Calculated properties

InGaZnO4 (P2/m), N on O's site next to N on O's site, Ga and Zn ordered in rows, charge +2, spin 1, on the O site with 2 Ga and 2 Zn at a mean 1.99 Å and the O site with 3 In and 1 Zn at a mean 2.12 Å, about C1 symmetry, nucleus: In with 5 O at 2.08 to 2.31 Å and 1 N at 2.22 Å, 2.22 Å from the atom with the most spin
functional: r2SCAN on HSE06 geometries
remark: the ground state is unsure
quadrupole coupling eQVzz/h of ¹¹⁵In: 148 MHz
net spin on the atom (in its Voronoi cell): 0.038 electrons

Ti2AlC (P63/mmc), Ar at a vacancy trap on the C sublattice, 6 Ti neighboring Ar, counting the cost of forming the C vacancy, chemical potentials from gas-phase Ar and elemental C
functional: r2SCAN
remark: not checked against measurements
solution energy (without zero-point energy): 8.81 eV
solution energy (with zero-point energy): 8.87 eV

α-quartz SiO2 (P3221), F on O's site next to a vacancy of O, net spin 1 μB at charge +2 and 0 μB at charge +1, in a metastable form at charge +2
functional: HSE06
remark: one charge is never the lowest (negative U); the pair isn't bound at some charges
mass-weighted displacement ΔQ between the charge states (+2/+1): 4.05 amu^½ Å
largest displacement of an atom between the charge states (+2/+1): 0.44 Å

H interstitial close to the Ge(111)/GeO2 interface, Δz = 2.9 Å into Ge from interface 1, 1 Ge bonded in the +1 state, 1 Ge in the -1 state
functional: TASK
remark: one site in one model; its depth differs with its charge; the same calculation in HSE06 missed its lab check
effective correlation energy U (charge 0): 0.49 eV